{"formula": "wurtzite Al0.67Sc0.33N with La on 4.17% of the cation sites", "case": "stress-free, one quasi-random Al30Sc16La2N48 cell", "xc": "LDA", "√(C33^D/ρ) [km s⁻¹]": 8.14}
{"formula": "W", "sg": "Im-3m", "case": "in hydrostatic tension", "xc": "r2SCAN", "remark": "past the first instability in r2SCAN", "relative volume change at 12% mean linear strain [%]": 40.5, "relative volume change at 14% mean linear strain [%]": 48.2, "relative volume change at 16% mean linear strain [%]": 56.1, "relative volume change at 18% mean linear strain [%]": 64.3, "relative volume change at 20% mean linear strain [%]": 72.8}
{"formula": "one Re atom on free-standing graphene with a single C vacancy whose 3 rim atoms are replaced by N", "xc": "HSE06+rVV10 on r²SCAN+rVV10 geometries", "remark": "the same calculation in r2SCAN+rVV10 missed its lab check", "transition-state energy for passing through the sheet, relative to an adatom on the pristine sheet [eV]": -1.46}
{"formula": "ZrAl", "sg": "Cmcm", "case": "0.2 at.% excess Al", "xc": "PBEsol + dilute-defect thermodynamics", "remark": "the same calculation in r2SCAN missed its lab check on diffusion in compounds", "Q_eff (E_f + Em) for diffusion via Al vacancies, ∥ a, 300 °C [eV]": 4.69, "Q_eff (E_f + Em) for diffusion via Zr vacancies, ∥ a, 300 °C [eV]": 3.84, "Arrhenius activation energy of Da for the Al antisite-vacancy pair at 300 °C, including defect formation and migration [eV]": 3.68, "Arrhenius activation energy of Da for the Zr antisite-vacancy pair at 300 °C, including defect formation and migration [eV]": 6.34, "total effective diffusion barrier (formation + migration) for Al_i along [100] at 300 °C [eV]": 2.32, "total effective diffusion barrier (formation + migration) for Zr_i along [100] at 300 °C [eV]": 4.96}
{"formula": "bilayer of WSSe (Se-W-S from the bottom) on MoSSe (Se-Mo-S from the bottom) in AbA CbC stacking", "case": "sites lettered from the bottom, anions in capitals, strained to a common lattice", "xc": "rev-vdW-DF2", "remark": "not checked against measurements", "ΔV (top vacuum − bottom vacuum) [mV]": -1316.1, "interlayer shear mode (SM) frequency for rigid layers [cm^-1]": 13.1, "rigid-layer LBM frequency [cm^-1]": 27.9}
{"formula": "a shorted capacitor of tetragonal (P4mm) BaTiO3 (001) between SrO-ended SrRuO3(001) electrodes", "case": "17 cation planes thick, ending in TiO2, at -2% biaxial strain, cubic perovskite SrRuO3 strained to fit the film, abrupt single-domain model", "xc": "r²SCAN+rVV10", "remark": "not checked against measurements", "min. principal electrode strain for lattice matching to the film (tensile > 0) [%]": -0.9, "max. principal electrode strain for lattice matching to the film (tensile > 0) [%]": -0.9}
{"formula": "Be-doped layered hexagonal Zn0.67Mg0.33O (16.7% of cation sites, layers held flat)", "case": "stress-free, one quasi-random Zn24Mg16Be8O48 cell", "xc": "r²SCAN+rVV10", "effective number of nearest neighbors of O": 3.4, "mean bond length around O [Å]": 1.883}
{"formula": "amorphous InGaZnO4 (cooled at 270 K/ps)", "case": "Zn atom (bonded to 4 O at 1.89 to 2.12 Å), defect-free, quenched sample 1", "xc": "r2SCAN", "remark": "such values missed their lab check; a learned potential made the glass", "⁶⁷Zn quadrupole coupling constant (C_Q) [MHz]": 25.8, "quadrupolar asymmetry parameter ηQ": 0.44}